First-principles data

Task: estimate the MACE-MPA-0 (machine-learned potential) result for trigonal intermetallic Ti$_{2}$W$_{7}$ in P$\bar{3}$m1, trigonal (+2.4% [1$\bar{1}$00] uniaxial strain).
Answer: volume 16.2 Å^3/atom